Task: estimate the DFT (r2SCAN) result for cubic MoNi3Te4 (P-43m, no. 215).
Answer: shortest Ni–Te distance 2.52 Å and shortest Mo–Te distance 2.58 Å

Task: estimate the r2SCAN+U result for trigonal Sn2Cr7Ga2Zn2Ba2O22 (P-3m1, no. 164).
Answer: shortest Ga–O distance 1.83 Å, shortest Cr–O distance 1.95 Å, shortest Zn–O distance 1.96 Å, shortest Sn–O distance 2.07 Å and shortest Ba–O distance 2.90 Å

Task: estimate the DFT (r2SCAN) result for TaW (Cmmm).
Answer: shortest Ta–W distance 2.78 Å

Q: What does r2SCAN+rVV10 give for tetragonal CdK2GeSe4 (I-4, no. 82)?
A: The shortest Ge–Se distance is 2.36 Å, the shortest Cd–Se distance is 2.64 Å and the shortest K–Se distance is 3.15 Å.

Task: estimate the DFT (r2SCAN) result for orthorhombic Zn2NiLa3 (Pnma, no. 62).
Answer: shortest Ni–Zn distance 2.52 Å, shortest La–Ni distance 2.72 Å and shortest La–Zn distance 3.07 Å

Q: What does DFT (r2SCAN) give for triclinic NaCm(SeO4)2 (P-1, no. 2)?
A: The shortest Se–O distance is 1.63 Å, the dNN(Cm–O) is 2.36 Å and the shortest Na–O distance is 2.38 Å.

Task: estimate the r2SCAN+U result for monoclinic CoCuTeO6 (Pc, no. 7).
Answer: shortest Co–O distance 1.90 Å, shortest Te–O distance 1.92 Å and shortest Cu–O distance 1.95 Å

Q: What does DFT (r2SCAN) give for monoclinic Ag4Pt (C2/m, no. 12)?
A: The smallest silver–silver separation d_min is 2.84 Å and the shortest Pt–Ag distance is 2.85 Å.

Q: What does DFT (r2SCAN) give for tetragonal CuSr2IO6 (I4/m, no. 87)?
A: The shortest I–O distance is 1.93 Å, the shortest Cu–O distance is 2.08 Å and the shortest Sr–O distance is 2.63 Å.

Task: estimate the r2SCAN+rVV10 result for Rb4Ce3InS8 (R-3m).
Answer: shortest In–S distance 2.75 Å, shortest Ce–S distance 2.85 Å and shortest Rb–S distance 3.30 Å

Task: estimate the r2SCAN+rVV10 result for LaCeSiCl2 (P3m1).
Answer: shortest Ce–Cl distance 2.91 Å, shortest La–Cl distance 2.95 Å and shortest Ce–Si distance 3.04 Å

Task: estimate the DFT (r2SCAN) result for triclinic Pd16Sr3O32 (P-1, no. 2).
Answer: shortest Pd–O distance 1.96 Å and shortest Sr–O distance 2.54 Å

Q: What does DFT (r2SCAN) give for TaNb5Ru4 (C2/m)?
A: The shortest Nb–Ru distance is 2.72 Å, the smallest niobium–niobium separation d_min is 2.73 Å and the shortest Ta–Ru distance is 2.74 Å.

Q: What does r2SCAN+rVV10 give for monoclinic C10H8Hg2N6S4 (C2/c, no. 15)?
A: The shortest C–H distance is 1.09 Å, the shortest C–N distance is 1.17 Å, the shortest C–S distance is 1.66 Å and the shortest Hg–S distance is 2.43 Å.

Task: estimate the DFT (r2SCAN) result for SrGdFe4C4 (P4/mmm).
Answer: shortest Fe–C distance 1.91 Å, shortest Gd–C distance 2.91 Å and shortest Sr–C distance 3.07 Å

Task: estimate the r2SCAN+rVV10 result for SnF3 (P-1).
Answer: shortest Sn–F distance 1.93 Å

Q: What does DFT (r2SCAN) give for orthorhombic Zn2PdMgBa (Imm2, no. 44)?
A: The shortest Mg–Pd distance is 2.68 Å, the shortest Pd–Zn distance is 2.69 Å and the shortest Ba–Pd distance is 3.37 Å.

Q: What does r2SCAN+rVV10 give for rhombohedral Be2SrBaCl8 (R-3, no. 148)?
A: The shortest Be–Cl distance is 2.00 Å, the shortest Sr–Cl distance is 2.90 Å and the shortest Ba–Cl distance is 3.32 Å.

Q: What does DFT (r2SCAN) give for tetragonal Au3CuPd12 (P4/mmm, no. 123)?
A: The shortest Pd–Cu distance is 2.69 Å, the smallest palladium–palladium separation d_min is 2.69 Å and the shortest Pd–Au distance is 2.78 Å.

Q: What does r2SCAN+rVV10 give for monoclinic C18H10Br2N2O2S (C2/c, no. 15)?
A: The shortest C–H distance is 1.08 Å, the shortest C–N distance is 1.31 Å, the smallest carbon–carbon separation d_min is 1.37 Å, the shortest O–S distance is 1.44 Å and the shortest C–Br distance is 1.90 Å.

Q: What does DFT (r2SCAN) give for tetragonal Al4AgPt3Y2 (P-4m2, no. 115)?
A: The shortest Pt–Al distance is 2.43 Å, the shortest Ag–Al distance is 2.54 Å and the shortest Y–Pt distance is 3.20 Å.

Q: What does r2SCAN+U give for triclinic RuCuO3F (P-1, no. 2)?
A: The shortest Ru–O distance is 1.78 Å, the shortest Cu–O distance is 1.88 Å and the shortest Cu–F distance is 1.99 Å.

Q: What does DFT (r2SCAN) give for orthorhombic Ta2BC (Cmcm, no. 63)?
A: The smallest boron–boron separation d_min is 1.85 Å and the shortest Ta–C distance is 2.12 Å.

Q: What does r2SCAN+rVV10 give for tetragonal HgBaSbF (P4/nmm, no. 129)?
A: The shortest Ba–F distance is 2.68 Å and the shortest Hg–Sb distance is 2.93 Å.